Calculations on Bᵢ⁰ in Ta₃Cr (P4/mmm, tetragonal) (32-atom cell, Cr-rich) with BLYP (remark: doubtful: it includes the strain energy of another functional's geometry) yield a formation enthalpy of 0.41 eV. Calculations on v_Al⁰ in Sc₃Al₃WO₁₂ (R3, rhombohedral) (38-atom cell, from the pure elements) with GAM (remark: doubtful: it includes the strain energy of another functional's geometry) yield a formation enthalpy of 7.93 eV. With r2SCAN meta-GGA, we obtain for v_Sr⁰ (site 2 of 2) in BaSr₂Cu (R3m, rhombohedral) (28-atom cell, from the pure elements) a formation enthalpy of 0.86 eV. Calculations on B_C⁰ in YPdBC (P4/nmm, tetragonal) (32-atom cell, from the pure elements) with r2SCAN+rVV10 yield a formation enthalpy of 1.33 eV. With HSE06 hybrid DFT, we obtain for v_B⁰ (next to 2 B and 8 Fe) in MnFe₆CoB₄ (Cmm2, orthorhombic) (36-atom cell, from the pure elements) (remark: doubtful: it includes the strain energy of another functional's geometry) a formation enthalpy of 1.07 eV. With AM05, we obtain for v_Zr⁰ (next to 2 C and 1 O) in Zr₄CO (Pnc2, orthorhombic) (24-atom cell, from the pure elements) (remark: doubtful: it includes the strain energy of another functional's geometry) a formation enthalpy of 4.34 eV. Calculations on a neutral In-on-Ga antisite in ZrIn2Ga (P4/mmm) (32-atom cell, from the pure elements) with r2SCAN+SOC (remark: doubtful: it includes the strain energy of another functional's geometry) yield a formation enthalpy of 0.27 eV. Calculations on Nᵢ⁰ in SrCoSi (P4/nmm, tetragonal) (24-atom cell, from the pure elements) with r2SCAN meta-GGA yield a formation enthalpy of -1.65 eV. Calculations on v_Mn⁰ in MnRhAsO (P4/nmm, tetragonal) (32-atom cell, from the pure elements) with HSE06 hybrid DFT (remark: doubtful: it includes the strain energy of another functional's geometry) yield a formation enthalpy of 1.52 eV. Calculations on v_Pd⁰ (site 1 of 5) in Sc₃Pd₁₂Sb (P4/mmm, tetragonal) (32-atom cell, from the pure elements) with r2SCAN meta-GGA yield a formation enthalpy of 1.90 eV. With HSE06 hybrid DFT, we obtain for Va_C⁰ (site 1 of 4) in Ti₅V₃C₄ (Cm, monoclinic) (36-atom cell, from the pure elements) (remark: doubtful: it includes the strain energy of another functional's geometry) a formation enthalpy of 2.92 eV. With r2SCAN meta-GGA, we obtain for v_Au⁰ (next to 3 Ag and 9 Au) in Au₅Ag₂ (P-1, triclinic) (28-atom cell, Ag-rich) a formation enthalpy of 0.57 eV. With HSE06 hybrid DFT, we obtain for v_Ge⁰ (4-fold site) in Sr₂Zn₄AlGe₃ (P-4m2, tetragonal) (30-atom cell, from the pure elements) (remark: doubtful: it includes the strain energy of another functional's geometry) a formation enthalpy of 1.24 eV. Calculations on a neutral Na vacancy in Na2NiH4 (I4/mmm) (35-atom cell, from the pure elements) with HSE06 hybrid DFT (remark: doubtful: it includes the strain energy of another functional's geometry) yield a formation enthalpy of 0.65 eV. Calculations on Fe_Sn⁰ in FePd₉Sn₂ (P4/mmm, tetragonal) (24-atom cell, from the pure elements) with MACE-MPA-0 (machine-learned potential) yield a formation enthalpy of 1.89 eV. Calculations on Ga_Sn⁰ (4-fold site) in Sr₂Cu₄GaSn₃ (P-4m2, tetragonal) (30-atom cell, from the pure elements) with PET-MAD-S 1.6 (machine-learned potential) yield a formation enthalpy of 0.10 eV.